Computed values

[Ni(C₂H₈N₂)(OH)(H₂O)₃]⁺ in aqueous solution (octahedral, triplet, ligand bound by 2 amine N; ligand, in any protonation state: ethylenediamine) was studied in B3LYP-D4/C-PCM with 12 explicit outer waters, where its mean Ni–N_amine distance equals 2.107 angstrom, its Ni–O(H) bond length (avg.) equals 2.055 angstrom, its mean bond length ⟨Ni–Ow⟩ equals 2.167 angstrom, its nHB donated to outer-shell waters equals 7 and its no. of H-bonds accepted from outer H₂O equals 4.
The reaction H(g) → H(surface) on initially unpassivated, dimerized diamond (100) in the symmetric (2×1) structure, after adsorbing 23.7 hydrogen atoms per nm² (A = 1.01 nm² per surface cell) was studied in HSE06//r2SCAN+rVV10 (remark: r2SCAN+rVV10 missed its lab check on metals; a rebuilt layer, which a real surface needn't reach; r2SCAN+rVV10's magnetism here may be an artefact), where its mean ΔE_rxn from zero up to this coverage equals -3.63 eV.
Within ωB97X-D3(BJ), gaseous Ta(NtBu)(NEt2)⁺ (doublet, rearranged, cation of: (tert-butylimido)(diethylamido)tantalum) is found to have a zero-point energy of 7.296 eV.
Hf₅Si₄ [#92] was studied in RPBE//rev-vdW-DF2, where its formation energy from the elements equals -0.77 eV/atom.
Within r2SCAN+rVV10, SiHCl3 adsorbed on bare Si₀.₅Ge₀.₅(100) slab whose surface dimers are buckled with p(2×2) periodicity (slab cell with a surface area of 1.22 nm²) (remark: not checked against measurements; one random arrangement of the alloy) is found to have a non-dissociative adsorption energy (negative if bound) of -0.45 eV.
An O atom (bonded to 2 Ga and 1 Zn; 2.77 Å from the defect) at an O vacancy holding one H (charge -1; as H on metal; the missing O was bonded to 3 Ga; nearest metals Ga at 1.3 Å, Ga at 2.0 Å, Ga at 2.4 Å, Ga at 3.0 Å and Ga at 3.5 Å) in amorphous Ga-Zn oxide (Ga:Zn = 5:1) was studied in r2SCAN meta-GGA (remark: such values missed their lab check; a learned potential made the glass; metals trap two of the electrons, and in HSE06 such forms are almost never as stable as charge +1), where its ¹⁷O quadrupolar coupling constant C_Q equals -4.88 MHz and its EFG tensor asymmetry equals 0.81.
The reaction N-SiH(NMe2)2* + NH3 → N-SiH(NH2)(NMe2)* + HNMe2 (co-reactant's ligand exchange; following N-H* + SiH(NMe2)3 → N-SiH(NMe2)2* + HNMe2; the grafted Si is bonded to one NH of the surface) on β-Si₃N₄(0001) with 6.0 surface NH₂ and 6.0 surface NH species per square nanometre (lateral cell area of 1.50 nm²) was studied in ωB97M-V//r2SCAN+rVV10 (remark: not checked against measurements), where its adsorption energy of the reactant before it reacts (negative values mean binding) equals -0.38 eV, its reaction energy from separated reactants to separated products equals 0.18 eV, its overall reaction energy at the best site found, separated reactants to separated products equals 0.11 eV, its pre-desorption reaction energy, from separated reactants to adsorbed products equals -0.18 eV and its product desorption energy equals 0.37 eV.
The etch step *OH + *OH → *O + H2O(g) (H2O forming from OH and a neighbouring OH; once the site has reacted with 2 HF) on α-Al₂O₃ (0001), clean surface (A = 1.37 nm² per surface cell) was studied in ωB97M-V//r2SCAN+rVV10 (remark: not checked against measurements; a better way to the gas may need less; the initial surface may have a lower form), where its effective barrier including desorption, defined as the largest rise from any state to a later state equals 2.91 eV.
Within scalar-relativistic CCSD(T), a free pair of neutral beryllium and bromine atoms (lowest-energy state found, with respect to the isolated atoms) (remark: not checked against measurements) is found to have an interatomic potential energy U(r) at r = 0.1 Å of 9751.2 eV, an interatomic potential energy U(r) at r = 0.125 Å of 6756.8 eV, an interatomic potential energy U(r) at r = 0.15 Å of 4883.7 eV, an interatomic potential energy U(r) at r = 0.2 Å of 2788.7 eV, an interatomic potential energy U(r) at r = 0.25 Å of 1755.7 eV and an interatomic potential energy U(r) at r = 0.3 Å of 1195.3 eV.
Within r2SCAN-D4//ωB97X-D3(BJ), the gas-phase addition reaction of WO₂Cl₂ with Si₂H₆ giving WO(SiH₃O)(SiH₃)Cl₂ (remark: not checked against measurements) is found to have an enthalpy of the singlet transition state relative to the separated reactants at 298 K of 112.1 kJ/mol.
imidazole adsorbed on TiN(111), with a full layer of O in the places of the next N, and H on one O in three (adsorbed without dissociation, 1.08/nm²) was studied in r2SCAN+rVV10 (remark: not checked against measurements; an idealized termination), where its energy of adsorption, negative when adsorption is favorable equals -0.80 eV.
Al(CH3)I2 adsorbed on Al-terminated Al3Ti(110) was studied in optB88-vdW//rev-vdW-DF2 (remark: the same calculation in rev-vdW-DF2 missed its lab check on binding energies; some starts fell apart, so it may be short-lived), where its adsorption free energy in the harmonic approximation at 200 °C and 10 Pa equals -0.63 eV, its adsorption free energy in the harmonic approximation at 300 °C and 10 Pa equals -0.36 eV and its adsorption free energy in the harmonic approximation at 400 °C and 10 Pa equals -0.09 eV.